Computed values

| Formula | Space group | Case | Theory | Remark | Result |
|---|---|---|---|---|---|
| gas-phase insertion MoHCp(CO)3 + SiF2 → Mo(SiHF2)Cp(CO)3 | - | - | ωB97X-D3(BJ) | - | reaction entropy change ΔS at 298 K and a pressure of 1 bar -183.3 J/(mol K); ZPE contribution to the enthalpy of reaction 12.1 kJ/mol |
| Pd in place of one Pt atom 4.0 Å below the Si-terminated PtSi(011) surface | - | axes b < a < c | BEEF-vdW on rescaled rev-vdW-DF2 geometries | the same calculation in rev-vdW-DF2 missed its lab check on pure metals | substitutional formation energy E_form (Pd supplied by solid palladium, Pt removed to solid platinum) 0.23 eV |
| interstitial O near the a-SiO₂/a-InGaZnO₄ interface (model 2) | - | 6.3 Å into the amorphous InGaZnO4 from interface 2, bonded to 1 Ga + 1 In + 1 Zn at charge +2, bonded to 1 Ga + 1 In + 1 Zn at charge -2 | r2SCAN | one site in one model; the glass itself may hold the carrier; the defect moves or rebonds away from this site; the same calculation in HSE06 missed its lab check | +1/0 trap level above the valence band edge of amorphous InGaZnO₄ 0.17 eV |
| HF-induced Si-Cl cleavage in Si(SiH₃)₃-Cl (halogen-etched Si cluster model, aqueous) | - | 1 further explicit water, etchant at 1 mol/L, associative path | r²SCAN-D4/SMD//B3LYP-D4 | this method missed its lab check; the change with temperature is unreliable | log₁₀(k_TST/s⁻¹) per bond (80 °C, [etchant] = 1 M) 5.0 |
| bare hexagonal La2O3(0001) | - | C atom (bonded to O and Mo, and to O of the surface) of intact adsorbed Mo(CO)6, coverage 0.83 per nm² | PBEsol ΔSCF on r²SCAN+rVV10 geometries | its lab check passed, but had no case like this; a bond of the surface opens; a little less sure, as it converged slowly | binding energy E_b of the carbon 1s level with respect to the vacuum level of the surface without adsorbates (calibrated to one measured line) 291.34 eV |
| Ru₂Si | Pnma, No. 62 | freestanding 0.2 nm (010) film, 1 atomic layer | PBEsol on rescaled r²SCAN geometries | this method missed its lab check on elements' work functions | workfunction ϕ 5.23 eV |
| (101) α-cristobalite SiO₂ bearing 4.9 NH₂ groups per nm² | - | etch step (*O)2Si(OH)2 + H2O(g) + H2O(g) → (*O)Si(OH)3 + *OH + H2O(g) (H2O breaking the Si-O back bond, with a second H2O as the proton's relay; once the site has reacted with 1 H2O), 1.63 nm² cell | rev-vdW-DF2//r²SCAN+rVV10 | not checked against measurements; the surface is metastable, as it has a lower form | ΔE_ads of the co-adsorbed reactant pair (negative if favorable) -1.06 eV; relative energy of the separated products (separated reactants = 0) 0.17 eV; net energy change from separated reactants to separated products at the best site located -0.28 eV; final-state energy relative to the separated reactants (products still adsorbed) -0.55 eV |
| diamond cubic Si | - | platinum–bismuth complex (Pt(Si)–Bi(Si)), net spin 1 μB at charge 0 and 0 μB at charge -1, in a metastable form at charge -1 | HISS | the spin is unsure; such barriers missed their lab check, and real ones can be far lower | nonradiative electron capture barrier in the Marcus approximation, charge state 0 before capture 0.21 eV |